{"compound": "tetragonal Sr₂HgH₆", "space_group": "I4/mmm", "method": "AM05", "near-Fermi-level density of states (DOS, window half-width ≈ 0.2 eV) [states/eV per atom]": 0.041}